First-principles data

At the PBEsol level, an arsenic dopant on a silicon site (AsSi) in orthorhombic HfPdSi (Pnma) (sublattice concentration 1/8) shows a calculated HOMO-LUMO energy gap ΔE<sub>HL</sub> of 0.000 eV. According to r2SCAN, Sn substituting for S in stannite Cu2ZnGeS4 (I-42m) (1 in 16) has a substitution energy E<sub>sub</sub> of 2.86 eV. According to PBEsol, Au6CuAl2 (Fmmm) has an elastic-constant Debye temperature T<sub>D</sub> of 181.7 K. According to PET-OMAD-S (machine-learned potential), orthorhombic IrPtB<sub>4</sub> (Pmm2) has a mean atomic volume of 9.6 Å3/atom. At the TPSS level, a neutral vacant silicon site (VSi) (site 2 of 5) in tetragonal GeSi<sub>4</sub> (I-4m2) (simulation box of 50 atoms) shows a calculated HOMO-LUMO energy gap ΔE<sub>HL</sub> of 0.000 eV. According to PBEsol, the (100) surface of orthorhombic YTaO<sub>4</sub> (Pmn2<sub>1</sub>) (t<sub>film</sub> = 10.6 Å) (remark: doubtful: the cells may differ in a second way, such as a distortion that only some of them made, so their differences needn't come from the stated change) has a surface energy per unit area of 0.84 J m⁻². At the PBEsol level, a neutral Hf-on-Zr antisite (site 1 of 5) in HfZr5NbN7 (R3m) (42-atom cell, from the pure elements) shows an energy of formation of 0.11 eV. According to HISS, the (10-10) surface of trigonal Hf<sub>4</sub>In<sub>2</sub>BN (P-3m1) (t<sub>film</sub> = 11.5 Å) has an E<sub>vac</sub> − E<sub>F</sub> of 3.79 eV.